Calculated properties

- cubic lanthanum oxide (space group Ia-3), Ptᵢ center: DD-RSH-CAM (remark: this charge state isn't settled) minimum Pt–La interatomic distance in charge state -3 2.69 Å, minimum Pt–La interatomic distance in charge state -4 2.71 Å